With RPBE, we obtain for the Mn_Sc substitutional defect at the Al₃Sc(111)/Ru(0001) coincidence-lattice interface (1 solute per 0.87 nm², 3:13 surface unit cell match, twist angle 16.1°, Ru strain 2.7% and 2.7%) (remark: the same calculation in r2SCAN missed its lab check; an idealized interface, with no sites tried inside the Ru; the conductor would break within itself first) a Rice-Wang change in work of separation per solute atom, solute on the Ru fracture surface (negative if embrittling) of 1.67 eV.
Calculations on ruthenium at the coincidence-lattice interface between the (111) face of Cu and the (110) face of W (1 solute per 1.11 nm², 10:8 surface unit cell match, twist angle 5.3°, W strain -0.3% and -2.3%) with RPBE (remark: the same calculation in r2SCAN missed its lab check; an idealized interface, with no sites tried inside the W; the conductor would break within itself first) yield a Rice-Wang change in work of separation per solute atom, solute on the Cu fracture surface (negative if embrittling) of 1.13 eV.
With PBEsol, we obtain for Bi at the fcc Cu Σ7 (321)[1̄11] symmetric tilt GB (solute coverage of one atom per 0.96 nm²) (remark: only its sign in r2SCAN was checked against measurements) a ΔW_sep per solute atom (Rice-Wang), as-cleaved solute site, negative for embrittlement of -1.26 eV.
With PBEsol, we obtain for Mo substituting for Al at the coincidence interface of NiAl(110) with N-terminated wurtzite AlN(000-1) (one solute atom per 0.93 nm², matched at 8:11 surface cells, rotated by 12.4°, AlN strained by 3.7% and -2.7%) (remark: the same calculation in r2SCAN missed its lab check; an idealized interface, with no sites tried inside the AlN; the conductor would break within itself first) a solute-induced change in the work of separation per solute atom in the Rice-Wang model, solute on the NiAl side after fracture (negative = embrittling) of -0.10 eV.
Calculations on silver at the coincidence-lattice interface of rhodium (111) with the titanium-terminated (111) face of TiN (one solute atom per 1.00 nm², with TiN strained -0.4% and -0.4% to fit a 16:13 surface-cell match at 13.9° rotation) with RPBE (remark: the same calculation in r2SCAN missed its lab check; an idealized interface, with no sites tried inside the TiN; the conductor would break within itself first) yield a Rice-Wang change in work of separation per solute atom, solute on the Rh fracture surface (negative if embrittling) of -0.79 eV.
Calculations on Mn substituting for Si at the coincidence interface of Si-terminated CoSi2(111) with N-terminated wurtzite AlN(000-1) (one solute atom per 1.10 nm², matched at 9:13 surface cells, rotated by 13.9°, AlN strained by 0.7% and 0.7%) with PBEsol (remark: the same calculation in r2SCAN missed its lab check; an idealized interface, with no sites tried inside the AlN; the conductor would break within itself first) yield a solute-induced change in the work of separation per solute atom in the Rice-Wang model, solute on the CoSi₂ side after fracture (negative = embrittling) of -0.37 eV.
Calculations on S substituting for Al at the coincidence interface of Al-terminated θ-CuAl2(001) with Ta-terminated WC-type TaN(0001) (one solute atom per 1.08 nm², matched at 3:15 surface cells, rotated by 15°, TaN strained by 0.1% and -3.7%) with PBEsol (remark: the same calculation in r2SCAN missed its lab check; an idealized interface, with no sites tried inside the TaN; the conductor would break within itself first; the fracture surfaces are metastable) yield a solute-induced change in the work of separation per solute atom in the Rice-Wang model, solute on the CuAl₂ side after fracture (negative = embrittling) of -1.71 eV.
Calculations on cobalt segregated at the Mo(110)∥N-terminated wz-AlN(0001̄) coincidence interface (one solute atom per 0.84 nm², with AlN strained 1.4% and -0.6% to fit a 6:5 surface-cell match at 19.5° rotation) with r2SCAN (remark: this method missed its lab check; an idealized interface, with no sites tried inside the AlN; includes a transfer of charge that parted faces wouldn't have) yield a solute-induced change in the work of separation per solute atom in the Rice-Wang model, solute on the AlN side after fracture (negative = embrittling) of -1.24 eV and a change in work of separation per unit area, solute on the AlN fracture surface of -0.24 J/m².
With r2SCAN, we obtain for Ta substituting for Al at the Σ5 (310)[001] symmetric tilt grain boundary in θ-CuAl₂ (solute coverage of one atom per 0.91 nm²) (remark: not checked against measurements) a ΔW_sep per solute atom (Rice-Wang), as-cleaved solute site, negative for embrittlement of 0.66 eV, a change in work of separation per area, solute retained at the site exposed by cleavage of 0.12 J/m² and a segregation energy at the free surface without solute redistribution after cleavage, zero at a substitutional site in bulk CuAl₂ (negative = segregates) of 0.26 eV.
Calculations on bromine at the coincidence-lattice interface between the (111) face of Cu and the (0001) face of Ru (1 solute per 0.72 nm², 13:12 surface unit cell match, twist angle 16.1°, Ru strain -2.7% and -2.7%) with RPBE (remark: the same calculation in r2SCAN missed its lab check; an idealized interface, with no sites tried inside the Ru; the conductor would break within itself first) yield a Rice-Wang change in work of separation per solute atom, solute on the Ru fracture surface (negative if embrittling) of -3.67 eV.
Calculations on Y at the Σ19 (116)[1-10] symmetric tilt grain boundary in bcc Mo (one solute atom per 0.61 nm²) with RPBE (remark: only its sign in r2SCAN was checked against measurements) yield a ΔW_sep per solute atom (Rice-Wang), as-cleaved solute site, negative for embrittlement of 0.29 eV.
Calculations on Cl in the W Σ17 (530)[001] symmetric tilt GB (bcc) (solute coverage of one atom per 0.88 nm²) with RPBE (remark: only its sign in r2SCAN was checked against measurements) yield a ΔW_sep per solute atom (Rice-Wang), as-cleaved solute site, negative for embrittlement of -4.35 eV.
With PBEsol, we obtain for interfacial W in the Rh(111)/N-TaN(0001) coincidence interface (N-terminated TaN, WC structure type) (one solute atom per 1.00 nm², with TaN strained 1.5% and 1.5% to fit a 16:13 surface-cell match at 13.9° rotation) (remark: the same calculation in r2SCAN missed its lab check; an idealized interface, with no sites tried inside the TaN; the fracture surfaces are metastable) a solute-induced change in the work of separation per solute atom in the Rice-Wang model, solute on the TaN side after fracture (negative = embrittling) of 1.08 eV.
Calculations on sulfur solute at the Σ11[11̄0](113) symmetrical tilt grain boundary in face-centered cubic gold (solute coverage of one atom per 0.71 nm²) with RPBE (remark: only its sign in r2SCAN was checked against measurements) yield a ΔW_sep per solute atom (Rice-Wang), as-cleaved solute site, negative for embrittlement of -1.30 eV.
With PBEsol, we obtain for interfacial Zr in the Rh(111)/Al₂O₃(0001) coincidence interface (alpha polymorph of Al₂O₃, Al-terminated) (one solute atom per 0.75 nm², with Al₂O₃ strained -2.2% and -2.2% to fit a 3:1 surface-cell match at 30° rotation) (remark: the same calculation in r2SCAN missed its lab check; an idealized interface, with no sites tried inside the Al2O3; the cell's two interfaces act on each other across the thin layer; a lower structure may exist; a lower, rearranged form isn't counted) a Rice-Wang change in work of separation per solute atom, solute on the Rh fracture surface (negative if embrittling) of -0.03 eV.
With PBEsol, we obtain for the Ti→Ru substitution at the coincident-site-lattice interface of C54 TiSi₂(001) and body-centered cubic Ta(110) (one impurity atom per 1.18 nm², supercell of 6:15 surface unit cells, 10.7° in-plane rotation, 1.6% and 0.2% strain applied to tantalum, indexed with a < b < c) (remark: the same calculation in r2SCAN missed its lab check; an idealized interface, with no sites tried inside the Ta; the conductor would break within itself first) a solute-induced change in the work of separation per solute atom in the Rice-Wang model, solute on the TiSi₂ side after fracture (negative = embrittling) of 0.15 eV.
With PBEsol, we obtain for Cu substituting for Si at the coincidence interface of tetragonal WSi₂(110) with Ti-terminated TiN(111) (one solute atom per 0.71 nm², with TiN strained 1.2% and 0.4% to fit a 4:9 surface-cell match at 0.2° rotation) (remark: the same calculation in r2SCAN missed its lab check; an idealized interface, with no sites tried inside the TiN; the conductor would break within itself first) a solute-induced change in the work of separation per solute atom in the Rice-Wang model, solute on the TiN side after fracture (negative = embrittling) of 0.83 eV.
Calculations on sulfur at the coincidence-lattice interface between the (110) face of Mo and the (0001) face of Ti (1 solute per 1.05 nm², 15:14 surface unit cell match, twist angle 0.4°, Ti strain 1.4% and -0.6%) with r2SCAN (remark: this method missed its lab check; an idealized interface, with no sites tried inside the Ti; the partner has distorted; a lower, rearranged form isn't counted; the host has moments that may be an artifact) yield a Rice-Wang change in work of separation per solute atom, solute on the Mo fracture surface (negative if embrittling) of -0.87 eV and a work of separation with solute minus that without, per area (solute on the Mo side of the fracture) of -0.13 J/m².
With PBEsol, we obtain for N at the Σ3 (111)[1-10] symmetric tilt grain boundary in bcc Ta (one solute atom per 0.76 nm²) (remark: only its sign in r2SCAN was checked against measurements) a ΔW_sep per solute atom (Rice-Wang), solute at the most stable site of either fracture surface, negative for embrittlement of 0.56 eV.
Calculations on tungsten at the commensurate interface between Cu(111) and the Ta-terminated (0001) surface of trigonal Ta₂N (one solute atom per 0.72 nm², with Ta₂N strained -1.2% and -1.2% to fit a 13:9 surface-cell match at 13.9° rotation) with RPBE (remark: the same calculation in r2SCAN missed its lab check; an idealized interface, with no sites tried inside the Ta2N; the conductor would break within itself first) yield a Rice-Wang change in work of separation per solute atom, solute on the Cu fracture surface (negative if embrittling) of 0.97 eV.
With r2SCAN, we obtain for Ge at the coincidence boundary between Ru (0001) and trigonal α-quartz SiO₂ (0001) terminated by O (one solute atom per 0.82 nm², with SiO₂ strained -0.9% and -0.9% to fit a 13:4 surface-cell match at 13.9° rotation) (remark: this method missed its lab check; an idealized interface, with no sites tried inside the SiO2; the fracture surfaces are metastable; the bare oxygen-rich face may have a lower form) a Rice-Wang change in work of separation per solute atom, solute on the Ru fracture surface (negative if embrittling) of -0.57 eV and a work of separation with solute minus that without, per area (solute on the Ru side of the fracture) of -0.11 J/m².
With r²SCAN+rVV10, we obtain for Al at the CSL interface of Ir(111) with two graphene layers (solute coverage of one atom per 0.83 nm², surface unit cells matched 13:16, relative rotation 13.9°, -0.5% and -0.5% strain on graphene) (remark: the same calculation in r2SCAN missed its lab check; an idealized interface, with no sites tried inside the graphene) a Rice-Wang change in work of separation per solute atom, solute on the Ir fracture surface (negative if embrittling) of -0.10 eV and a work of separation with solute minus that without, per area (solute on the Ir side of the fracture) of -0.02 J/m².
With RPBE, we obtain for Ti in place of Ni at the NiAl(110) / 3C-SiC(111) (Si-terminated) coincidence interface (one solute atom per 1.16 nm², with SiC strained 1.4% and -0.6% to fit a 10:14 surface-cell match at 10.9° rotation) (remark: the same calculation in r2SCAN missed its lab check; an idealized interface, with no sites tried inside the SiC; includes a transfer of charge that parted faces wouldn't have) a solute-induced change in the work of separation per solute atom in the Rice-Wang model, solute on the SiC side after fracture (negative = embrittling) of 1.19 eV.
With RPBE, we obtain for Co occupying W sites at the (211) twin boundary of C11b WSi₂ (solute coverage of one atom per 0.85 nm²) (remark: not checked against measurements) a ΔW_sep per solute atom (Rice-Wang), solute at the most stable site of either fracture surface, negative for embrittlement of -1.37 eV.
With r2SCAN, we obtain for Mo at the coincidence interface of Ru(0001) with N-terminated WC-type TaN(0001) (one solute atom per 1.01 nm², matched at 16:13 surface cells, rotated by 13.9°, TaN strained by 2.2% and 2.2%) (remark: this method missed its lab check; an idealized interface, with no sites tried inside the TaN; the fracture surfaces are metastable) a solute-induced change in the work of separation per solute atom in the Rice-Wang model, solute on the TaN side after fracture (negative = embrittling) of 0.27 eV and a change in work of separation per unit area, solute on the TaN fracture surface of 0.04 J/m².
With r2SCAN, we obtain for interstitial C at the coincidence interface of C54 TiSi2(001) with N-terminated wurtzite AlN(000-1) (1 solute per 0.79 nm², 4:9 surface-cell coincidence, twist 0.1°, AlN strain 2.5% and 1.9%, axes set so that a < b < c) (remark: this method missed its lab check; an idealized interface, with no sites tried inside the AlN; the fracture surfaces are metastable; the conductor would break within itself first; includes a transfer of charge that parted faces wouldn't have) a solute-induced change in the work of separation per solute atom in the Rice-Wang model, solute on the AlN side after fracture (negative = embrittling) of -0.59 eV and a change in work of separation per unit area, solute on the AlN fracture surface of -0.12 J/m².
Calculations on Ta_Al at the Σ11 (113)[11̄0] symmetric tilt boundary in L1_2-ordered Al₃Sc (solute coverage of one atom per 1.11 nm²) with r2SCAN (remark: not checked against measurements) yield a ΔW_sep per solute atom (Rice-Wang), as-cleaved solute site, negative for embrittlement of 2.11 eV, a change in work of separation per area, solute retained at the site exposed by cleavage of 0.31 J/m² and a segregation energy at the free surface without solute redistribution after cleavage, zero at a substitutional site in bulk Al₃Sc (negative = segregates) of 1.75 eV.
Calculations on interfacial Ge in the Cu(111)/Ta-TaN(0001) coincidence interface (Ta-terminated TaN, WC structure type) (one solute atom per 0.66 nm², with TaN strained -0.6% and -0.6% to fit a 4:3 surface-cell match at 30° rotation) with PBEsol (remark: the same calculation in r2SCAN missed its lab check; an idealized interface, with no sites tried inside the TaN; the conductor would break within itself first) yield a solute-induced change in the work of separation per solute atom in the Rice-Wang model, solute on the TaN side after fracture (negative = embrittling) of -0.50 eV.
Calculations on P substituting for Mo at the coincidence interface of tetragonal MoSi2(110) with N-terminated TiN(111) (one solute atom per 0.71 nm², matched at 4:9 surface cells, rotated by 0.1°, TiN strained by 0.9% and 0.6%) with r2SCAN (remark: this method missed its lab check; an idealized interface, with no sites tried inside the TiN; the fracture surfaces are metastable) yield a solute-induced change in the work of separation per solute atom in the Rice-Wang model, solute on the MoSi₂ side after fracture (negative = embrittling) of -2.89 eV and a change in work of separation per unit area, solute on the MoSi₂ fracture surface of -0.65 J/m².
With RPBE, we obtain for Sn impurity in the Σ5 (001) twist GB of fcc Ir (solute coverage of one atom per 0.74 nm²) (remark: only its sign in r2SCAN was checked against measurements) a ΔW_sep per solute atom (Rice-Wang), solute at the most stable site of either fracture surface, negative for embrittlement of -1.98 eV.
Calculations on substitutional Cu_Al at the coincidence boundary between Al₃Sc (111) and Si-terminated 3C-SiC (111) (one solute atom per 1.16 nm², with SiC strained 4.1% and 4.1% to fit a 4:13 surface-cell match at 13.9° rotation) with RPBE (remark: the same calculation in r2SCAN missed its lab check; an idealized interface, with no sites tried inside the SiC; the conductor would break within itself first) yield a solute-induced change in the work of separation per solute atom in the Rice-Wang model, solute on the Al₃Sc side after fracture (negative = embrittling) of 0.42 eV.
With RPBE, we obtain for substitutional Ta on Si sites at the Σ11 (113)[11̄0] symmetric tilt grain boundary of fluorite-type NiSi₂ (solute coverage of one atom per 0.72 nm²) (remark: not checked against measurements; the cut leaves faces that lie above the crystal's plain ones) a ΔW_sep per solute atom (Rice-Wang), as-cleaved solute site, negative for embrittlement of 2.09 eV.